Simulation summary

- trigonal MgCd3SeTe3 (P3m1): HSEsol calculated smallest direct gap 1.366 eV, hole mass (harmonic mean over directions) 0.309 m_e, shear modulus (Hill average) 14.43 GPa, Young's modulus (Hill average) 39.08 GPa, elastic constant C11 65.00 GPa, elastic constant C12 36.61 GPa